First-principles data

We ran DFT-r2SCAN on Mn4AuZnN2 [Amm2] and found that its shortest Mn–N distance is 1.99 Å, its shortest Mn–Zn distance is 2.72 Å and its shortest Mn–Au distance is 2.79 Å.
We ran DFT-r2SCAN on hexagonal Y5Sc [P-62m] and found that its CIELAB lightness is 78, its colour parameter a* is 1, its CIELAB b* (+ yellow, − blue) is -1 and its colour coordinate C* (CIELAB) is 2.